DFT results

Formula & System & Theory & Unit cell dimension a [Å] & b-axis lattice constant [Å] & Mean nearest-neighbour (NN) spacing [Å] & Thickness excluding van der Waals radii [Å] \\
\hline
MgSiO3 & (100) film, about 12 Å thick (on the ordered crystal's own axes) & DFT-PBEsol & 2.902 & 5.607 & 1.710 & 11.94 \\